When HfRh2Zn in P4/mmm, tetragonal is calculated with HSEsol+SOC, the density of states within about 0.2 eV of the Fermi energy is 0.108 states/eV per atom.
We ran r²SCAN on Co2Pt2CuAl in P4mm, tetragonal and found that its density of states within about 0.2 eV of the Fermi energy is 0.596 states/eV per atom, its spin polarization near the Fermi level is -47.64 % and its largest atomic spin magnetic moment is 2.195 μB.
We ran rMS-RPBEl on Mg3Ga in Pm-3m, cubic and found that its density of states within about 0.2 eV of the Fermi energy is 0.390 states/eV per atom and its mean carrier speed at the Fermi energy is 10.40 10⁵ m/s.
We ran LDA (VWN) on In4Co in I4/mmm, tetragonal and found that its density of states within about 0.2 eV of the Fermi energy is 0.640 states/eV per atom.